Computed values

amorphous HfO2 with 6.7 OH per nm², after replacing 5.0 OH per nm² by F, reaction OH(surface) + 1/2 F2(g) → F(surface) + 1/2 O2(g) + 1/2 H2(g), 1.20 nm² cell | r²SCAN+rVV10 (remark: not checked against measurements; a rebuilt layer, which a real surface needn't reach; one patch of a glass that a learned potential made) | coverage-averaged reaction energy, 0 → this coverage: -0.79 eV
copper (111) surface, bare before adsorption, with 1.5 × 10¹⁴ H atoms/cm² adsorbed, reaction 1/2 H2(g) → H(surface), 0.66 nm² supercell | rev-vdW-DF2//r²SCAN+rVV10 (remark: r2SCAN+rVV10 missed its lab check) | coverage-averaged reaction energy, 0 → this coverage: -0.20 eV